DFT results

Cd2SSe (P4/mmm) by optB88-vdW => atomic volume 22.6 Å3/atom
KLiAu2S2 (Amm2), +0.8% biaxial strain in the (001) plane by PBE+D3(BJ) => atomic volume 23.7 Å3/atom
rhombohedral CdZnTe2 (R3m, rhombohedral) by WC => atomic volume 31.5 Å3/atom
WMoS4 (P-3m1), -3% biaxial strain in the (0001) plane by PBE+D3(BJ) => atomic volume 16.5 Å3/atom
tetragonal Li4SnO4 (I4/m, tetragonal) by PET-OMAD-S (machine-learned potential) => atomic volume 11.1 Å3/atom
W2Mo2S5Te3 (Cm), +1.5% biaxial strain in the (010) plane by PET-OMat-S+D3(BJ) (machine-learned potential) => atomic volume 21.4 Å3/atom
monoclinic GaAl2B2N5 (Cm, monoclinic), -1% uniaxial strain parallel to [001] by SevenNet-l3i5 (machine-learned potential) => atomic volume 8.8 Å3/atom
tetragonal Si2GeSn (P-4m2, tetragonal), (001) in-plane biaxial strain of +2.4% by LDA => atomic volume 24.2 Å3/atom
hexagonal SiGe (P-6m2, hexagonal), (10-10) in-plane biaxial strain of -0.5% by MS2 => atomic volume 21.2 Å3/atom
trigonal InBNP (P3m1, trigonal) by PBE+D3 => atomic volume 14.0 Å3/atom
GeSn2 (I-4m2) by GFN1-xTB (tight binding) => atomic volume 30.1 Å3/atom
trigonal Zr2Pt2SSe7 (P3m1, trigonal) by GFN1-xTB (tight binding) (remark: doubtful: it relaxed to a cell whose proportions differ from the given one's by over 8%) => atomic volume 20.7 Å3/atom